DFT results

(0001)-oriented YCu2InP2 surface (P-3m1) by DFT (r2SCAN) → workfunction 4.38 eV
(010)-oriented Sr3Pd2As2 surface (Immm) by DFT (r2SCAN) → workfunction 2.01 eV
(001)-oriented MgMo4B4 surface (P-4m2) by r2SCAN+rVV10 → workfunction 2.80 eV
(001)-oriented KIr2Si2 surface (I4/mmm) by DFT (r2SCAN) → workfunction 1.42 eV
(111)-oriented YH surface (P42/mmc) by r2SCAN+rVV10 → workfunction 2.89 eV
ZrIr (Pm-3m), (110) surface by DFT (r2SCAN) → workfunction 3.81 eV
(0001)-oriented Ba4IrPt3 surface (P-3m1) by DFT (r2SCAN) → workfunction 2.75 eV
(10-12)-oriented HfTi2 surface (P6/mmm) by DFT (r2SCAN) → workfunction 3.65 eV
(0001)-oriented LiPd surface (P-6m2) by DFT (PBE) → workfunction 2.57 eV
(001)-oriented TlNi2Se2 surface (I4/mmm), nonmagnetic calculation by DFT (PBE) → workfunction 3.51 eV
(110)-oriented MgHg2 surface (I4/mmm) by DFT (PBE) → workfunction 3.92 eV
(001)-oriented γ-Ga surface by DFT (r2SCAN) → workfunction 4.33 eV [expt.: Ga (orthorhombic, Cmce): work function 4.2 eV]
(0001)-oriented LiIr3 surface (P-6m2) by DFT (PBE) → workfunction 2.02 eV
(101)-oriented CoSn2 surface (I4/mcm), nonmagnetic calculation by DFT (r2SCAN) → workfunction 4.36 eV
(110)-oriented ThNiSb surface (F-43m), nonmagnetic calculation by DFT (r2SCAN) → workfunction 3.16 eV
(010)-oriented Ba5Pd3Sn2 surface (Cmcm) by r2SCAN+rVV10 → workfunction 2.07 eV
(001)-oriented ZrGeSb surface (I4/mmm) by r2SCAN+rVV10 → workfunction 5.17 eV
(110)-oriented TiRe surface (Pm-3m) by DFT (PBE) → workfunction 4.63 eV
Ba2IrPtGa2 (P21/m), (101) surface by r2SCAN+rVV10 → workfunction 1.96 eV
(0001)-oriented Pd5Pb4 surface (P-3m1) by r2SCAN+rVV10 → workfunction 3.79 eV
(010)-oriented CsBa2PtAu2 surface (Cmcm) by DFT (PBE) → workfunction 1.25 eV
(210)-oriented HfPt2 surface (Pnma) by DFT (r2SCAN) → workfunction 4.66 eV
(111)-oriented NiSn2 surface (Fm-3m), nonmagnetic calculation by r2SCAN+rVV10 → workfunction 4.39 eV
Pt5InP (P4/mmm), (001) surface by DFT (r2SCAN) → workfunction 5.55 eV
(001)-oriented NaSr2Pd2 surface (Immm) by DFT (r2SCAN) → workfunction 2.47 eV
(001)-oriented SrRh2Sb2 surface (I4/mmm) by r2SCAN+rVV10 → workfunction 2.18 eV
(11-1)-oriented LiBa2Pt2 surface (C2/c) by DFT (r2SCAN) → workfunction 2.43 eV
(001)-oriented Rb2Yb5Si12 surface (P-4m2) by r2SCAN+rVV10 → workfunction 2.23 eV
(201)-oriented LiPr2Ni2 surface (P4/mbm), nonmagnetic calculation by DFT (r2SCAN) → workfunction 2.97 eV
YTc2 (P63/mmc), (0001) surface by DFT (PBE) → workfunction 2.74 eV
(111)-oriented B2 MgAu surface by DFT (r2SCAN) → workfunction 3.94 eV
(0001)-oriented LaPtP surface (P63/mmc) by r2SCAN+rVV10 → workfunction 2.35 eV